Calculated properties

| compound | space group | functional | result |
|---|---|---|---|
| RuNb3S6 | P6322 | r2SCAN | E_f -1.19 eV atom⁻¹ |
| Hg2TeTl2 | R-3m | r²SCAN+rVV10 | first-neighbor distance r(Hg–Hg) 3.08 Å; Tl–Te nearest-neighbor distance 3.28 Å |
| As6PdRu | C2/m | r2SCAN | ρλ product along the least favorable axis 591 ×10⁻¹⁶ Ω m² |
| Au6SrZn6 | Immm | r2SCAN | calculated electronic band gap 0.00 eV |
| NiRhSn2 | Pnnm | r2SCAN | orbital-resolved DOS at EF for Ni 3d (eV⁻¹ per Ni atom) 0.47; orbital-resolved DOS at EF for Rh 4d (eV⁻¹ per Rh atom) 0.36; orbital-resolved DOS at EF for Sn 5s (eV⁻¹ per Sn atom) 0.052; orbital-resolved DOS at EF for Sn 5p (eV⁻¹ per Sn atom) 0.36 |
| AgNpO5Se | P21/c | r²SCAN shifted to the HSE06 gap | index of refraction at 589 nm along a principal axis tilted 13° from a 1.89; index of refraction for b-polarized light (589 nm) 1.93; principal refractive index at 589 nm (axis inclined 28° to c) 2.02 |
| AsLa4PS2 | P2/m | r²SCAN+rVV10 | As-site Vzz 1.19 ×10²¹ V/m²; EFG asymmetry (As) 0.01; As quadrupolar coupling constant CQ (absolute value) 8.92 MHz; position of the highest-frequency peak in the arsenic NQR spectrum 4.46 MHz; P-site Vzz 0.49 ×10²¹ V/m²; EFG asymmetry (P) 0.02 |
| C12H9Ag3As2N2O12 | P-1 | r²SCAN+rVV10 | ratio of bulk modulus to shear modulus 3.51; compressional wave velocity 3.43 km s⁻¹; transverse sound velocity 1.56 km s⁻¹; average elastic wave velocity vm 1.75 km s⁻¹; T_Debye 234 K; amorphous limit of the lattice thermal conductivity 0.73 W m⁻¹ K⁻¹ |
| Cs10SeTe4 | I4/m | r²SCAN+rVV10 | m* of holes parallel to the (001) plane 3.9 m₀; mh* along c 2.8 m₀ |
| BaF7MgV | P21/c | HSE06 | calculated electronic band gap 3.66 eV |
| Ag7Au4Sb | C2/m | r2SCAN | number of electrons in occupied 4d states per Ag atom 9.9; barycentre of the filled part of the Ag 4d band referenced to the Fermi energy -4.74 eV; number of electrons in occupied 5d states per Au atom 9.8; barycentre of the filled part of the Au 5d band referenced to the Fermi energy -4.37 eV; number of electrons in occupied 5s states per Sb atom 1.8; barycentre of the filled part of the Sb 5s band referenced to the Fermi energy -9.49 eV |
| NbPt12Ga3 | P4/mmm | r2SCAN | interband ε2 at 3 eV 22; interband ε2 at 5 eV 7.3 |
| MnS2Zn | R3m | HSE06 | calculated electronic band gap 3.12 eV |
| BaYON | Pca21 | r2SCAN | electron m* (∥ a) 0.37 m₀; electron effective mass along the c axis 0.45 m₀; electron effective mass along b 0.52 m₀ |
| GaTi6V | Amm2 | r2SCAN | N(EF) 0.80 per eV per atom |
| BePtSi | Pnma | r2SCAN | density of states at the Fermi level with spin-orbit coupling 0.16 per eV per atom; binding energy per atom relative to free atoms (SOC included) 5.08 eV atom⁻¹ |